Mo3SCl7 in P3m1, #156 / r²SCAN+U+rVV10 / density of states effective mass for electrons 3.8 m₀ / CB effective density of states at room temperature 1.8e+20 cm⁻³ / spacing of the two lowest conduction bands in the spin channel of the CBM 0.17 eV / separation between E_c↑ and E_c↓ 0.02 eV / hole effective mass m_h* 1.9 m₀ / valence-band density-of-states effective mass 1.2 m₀
Bi3O2(AsO4)2 in P-1 / DFT (r2SCAN) / density of states effective mass for electrons 11 m₀ / CB effective density of states at room temperature 9.8e+20 cm⁻³ / spacing of the two lowest conduction bands in the spin channel of the CBM 0.06 eV / hole effective mass m_h* 3.1 m₀ / valence-band density-of-states effective mass 3.0 m₀ / N_V (300 K) 1.3e+20 cm⁻³
Ca2GeO4 in P21/c / DFT (r2SCAN) / density of states effective mass for electrons 0.45 m₀ / CB effective density of states at room temperature 7.6e+18 cm⁻³ / energy offset of the second conduction band from the first 1.33 eV / hole effective mass m_h* 5.5 m₀ / valence-band density-of-states effective mass 9.7 m₀ / N_V (300 K) 7.6e+20 cm⁻³
La2CF2 in P-3m1 / DFT (r2SCAN) / density of states effective mass for electrons 1.7 m₀ / CB effective density of states at room temperature 5.6e+19 cm⁻³ / energy offset of the second conduction band from the first 1.83 eV / hole effective mass m_h* 5.8 m₀ / valence-band density-of-states effective mass 12 m₀ / N_V (300 K) 1e+21 cm⁻³
MoW2YO8 in P2/c, #13 / r²SCAN+U / density of states effective mass for electrons 5.6 m₀ / CB effective density of states at room temperature 3.3e+20 cm⁻³ / spacing of the two lowest conduction bands in the spin channel of the CBM 0.00 eV / hole effective mass m_h* 12 m₀ / valence-band density-of-states effective mass 12 m₀ / N_V (300 K) 1.1e+21 cm⁻³
HfAg2TeO6 in R3, #146 / DFT (r2SCAN) / density of states effective mass for electrons 0.37 m₀ / CB effective density of states at room temperature 5.6e+18 cm⁻³ / energy offset of the second conduction band from the first 2.74 eV / hole effective mass m_h* 4.0 m₀ / valence-band density-of-states effective mass 13 m₀ / N_V (300 K) 1.2e+21 cm⁻³
CrMnAsO6 in P42nm, #102 / r²SCAN+U / density of states effective mass for electrons 2.5 m₀ / CB effective density of states at room temperature 1e+20 cm⁻³ / spacing of the two lowest conduction bands in the spin channel of the CBM 0.00 eV / separation between E_c↑ and E_c↓ 0.81 eV / hole effective mass m_h* 4.6 m₀ / valence-band density-of-states effective mass 6.0 m₀
ZnNaP in P4/nmm, #129 / DFT (r2SCAN) / density of states effective mass for electrons 0.50 m₀ / CB effective density of states at room temperature 9e+18 cm⁻³ / energy offset of the second conduction band from the first 0.46 eV / hole effective mass m_h* 0.45 m₀ / valence-band density-of-states effective mass 2.1 m₀ / N_V (300 K) 7.4e+19 cm⁻³
C8H11Cl2N3O4 in P-1 / r²SCAN+rVV10 / density of states effective mass for electrons 3.7 m₀ / CB effective density of states at room temperature 1.8e+20 cm⁻³ / energy offset of the second conduction band from the first 0.16 eV / hole effective mass m_h* 10 m₀ / valence-band density-of-states effective mass 9.9 m₀ / N_V (300 K) 7.8e+20 cm⁻³
AsOF in Pna21 / r²SCAN+rVV10 / density of states effective mass for electrons 2.3 m₀ / CB effective density of states at room temperature 8.7e+19 cm⁻³ / energy offset of the second conduction band from the first 0.00 eV / hole effective mass m_h* 1.8 m₀ / valence-band density-of-states effective mass 2.1 m₀ / N_V (300 K) 7.7e+19 cm⁻³
NpCeRb2N4 in P2/m, #10 / DFT (r2SCAN) / density of states effective mass for electrons 5.5 m₀ / CB effective density of states at room temperature 3.3e+20 cm⁻³ / spacing of the two lowest conduction bands in the spin channel of the CBM 0.00 eV / hole effective mass m_h* 2.1 m₀ / valence-band density-of-states effective mass 2.2 m₀ / N_V (300 K) 8e+19 cm⁻³
Cs2Ge2Se5 in C2/c, #15 / r²SCAN+rVV10 / density of states effective mass for electrons 0.47 m₀ / CB effective density of states at room temperature 8.2e+18 cm⁻³ / energy offset of the second conduction band from the first 0.07 eV / hole effective mass m_h* 4.1 m₀ / valence-band density-of-states effective mass 5.5 m₀ / N_V (300 K) 3.3e+20 cm⁻³
CaLaPuO6 in P-31c / DFT (r2SCAN) / density of states effective mass for electrons 33 m₀ / CB effective density of states at room temperature 4.8e+21 cm⁻³ / spacing of the two lowest conduction bands in the spin channel of the CBM 0.02 eV / hole effective mass m_h* 3.0 m₀ / valence-band density-of-states effective mass 3.5 m₀ / N_V (300 K) 1.7e+20 cm⁻³
MnAgRbCl5 in C2/c, #15 / r²SCAN+U+rVV10 / density of states effective mass for electrons 5.6 m₀ / CB effective density of states at room temperature 3.4e+20 cm⁻³ / spacing of the two lowest conduction bands in the spin channel of the CBM 4.25 eV / hole effective mass m_h* 4.6 m₀ / valence-band density-of-states effective mass 8.4 m₀ / N_V (300 K) 6.1e+20 cm⁻³
C12H18BrNO3 in P21 / r²SCAN+rVV10 / density of states effective mass for electrons 9.6 m₀ / CB effective density of states at room temperature 7.5e+20 cm⁻³ / energy offset of the second conduction band from the first 0.00 eV / hole effective mass m_h* 5.0 m₀ / valence-band density-of-states effective mass 4.8 m₀ / N_V (300 K) 2.6e+20 cm⁻³
VBiCa2O6 in Cmc21, #36 / DFT (r2SCAN) / density of states effective mass for electrons 21 m₀ / CB effective density of states at room temperature 2.4e+21 cm⁻³ / energy offset of the second conduction band from the first 0.00 eV / hole effective mass m_h* 4.4 m₀ / valence-band density-of-states effective mass 8.2 m₀ / N_V (300 K) 5.9e+20 cm⁻³